Simulation summary

formula & case & functional & remark & Gibbs free energy barrier at 25 °C (largest rise from the reactants or any preceding minimum) [kJ/mol] & log₁₀(k$_{TST}$/s⁻¹) per bond (25 °C, [etchant] = 1 M) \\
\hline
wet-etch step in which aqueous HF$_2$⁻ breaks the Al-O bond of the Al$_2$O$_3$ cluster model Al(OH)F(H$_2$O)-OAl(OH)$_2$(H$_2$O) & 3 additional explicit waters, etchant concentration 1 mol/L, via initial coordination of the entering group to the metal & ωB97M-V/C-PCM//B3LYP-D4 & this method missed its lab check; the metal has fewer neighbors than in many solids, so may react far more easily than its film; the metal may hold too few waters; ωB97M-V's barriers on metals are below measured ones; forms with a further bridge, which can be much lower, were left out & 39.4 & 5.9 \\